DFT results

Formula & Symmetry & Theory & Result \\
\hline
rhombohedral strontium erbium rhodium oxide (Sr$_{3}$ErRhO$_{6}$) & R$\bar{3}$c & r2SCAN & erbium 5d occupation number per atom 1.3; erbium 5d band centre (filled states only, valence band top at zero) -3.44 eV; rhodium 4d occupation number per atom 7.3; rhodium 4d band centre (filled states only, valence band top at zero) -2.37 eV; oxygen 2p occupation number per atom 5.1; oxygen 2p band centre (filled states only, valence band top at zero) -2.95 eV \\
rhombohedral titanium bismuth sulfide (Ti$_{2}$BiS) & R3m & r2SCAN & sulfur 3p occupation number per atom 4.5; band center ε_3p − E$_{F}$ of occupied S states -6.35 eV \\
monoclinic potassium indium bromide (K$_{3}$In$_{4}$Br$_{8}$) & C2/m & r2SCAN+rVV10 & potassium 3p occupation number per atom 6.0; potassium 3p band centre (filled states only, valence band top at zero) -13.98 eV; indium 5s occupation number per atom 1.8; indium 5s band centre (filled states only, valence band top at zero) -3.46 eV; indium 5p occupation number per atom 0.9; bromine 4p occupation number per atom 5.5 \\
monoclinic strontium calcium manganese oxide (Sr$_{6}$CaMn$_{4}$O$_{13}$) & P2$_{1}$ & r2SCAN+U & manganese 3d occupation number per atom 5.0; manganese 3d band centre (filled states only, valence band top at zero) -3.37 eV; oxygen 2p occupation number per atom 5.2; oxygen 2p band centre (filled states only, valence band top at zero) -2.35 eV \\
orthorhombic rubidium titanium phosphide (Rb$_{2}$TiP$_{2}$) & Ibam & r2SCAN+rVV10 & rubidium 4p occupation number per atom 6.0; rubidium 4p band centre (filled states only, valence band top at zero) -11.95 eV; titanium 3d occupation number per atom 2.7; titanium 3d band centre (filled states only, valence band top at zero) -1.95 eV; phosphorus 3p occupation number per atom 4.3; phosphorus 3p band centre (filled states only, valence band top at zero) -1.85 eV \\
orthorhombic nickel palladium germanide (Ni$_{2}$PdGe$_{2}$) & Immm & r2SCAN & nickel 3d occupation number per atom 8.9; band center ε_3d − E$_{F}$ of occupied Ni states -2.20 eV; palladium 4d occupation number per atom 9.3; band center ε_4d − E$_{F}$ of occupied Pd states -3.55 eV; germanium 4s occupation number per atom 1.5; band center ε_4s − E$_{F}$ of occupied Ge states -9.54 eV \\
AgRhMo2O8 & P-3m1 & r2SCAN & silver 4d occupation number per atom 9.9; silver 4d band centre (filled states only, valence band top at zero) -1.57 eV; rhodium 4d occupation number per atom 7.1; rhodium 4d band centre (filled states only, valence band top at zero) -2.60 eV; molybdenum 4d occupation number per atom 3.5; molybdenum 4d band centre (filled states only, valence band top at zero) -5.11 eV \\
trigonal lanthanum aluminum silicide (LaAlSi$_{2}$) & P$\bar{3}$m1 & r2SCAN & lanthanum 5d occupation number per atom 2.3; band center ε_5d − E$_{F}$ of occupied La states -2.64 eV; lanthanum 4f occupation number per atom 0.2; band center ε_4f − E$_{F}$ of occupied La states -1.73 eV; aluminum 3p occupation number per atom 1.9; band center ε_3p − E$_{F}$ of occupied Al states -4.77 eV \\
TbNi2Ge2 & I4/mmm & r2SCAN & germanium 4p occupation number per atom 3.1; band center ε_4p − E$_{F}$ of occupied Ge states -3.59 eV \\
sillenite bismuth silicon oxide & - & r2SCAN & oxygen 2p occupation number per atom 5.0; oxygen 2p band centre (filled states only, valence band top at zero) -2.42 eV \\
Mg8RhIn5 & I-4 & r2SCAN & rhodium 4d occupation number per atom 9.1; band center ε_4d − E$_{F}$ of occupied Rh states -2.12 eV; indium 5s occupation number per atom 1.6; band center ε_5s − E$_{F}$ of occupied In states -5.21 eV; indium 5p occupation number per atom 2.8; band center ε_5p − E$_{F}$ of occupied In states -2.50 eV \\
rhombohedral sodium thallium lead iodide (NaTlPb$_{2}$I$_{6}$) & R3 & r2SCAN+rVV10 & iodine 5p occupation number per atom 5.4; iodine 5p band centre (filled states only, valence band top at zero) -1.55 eV \\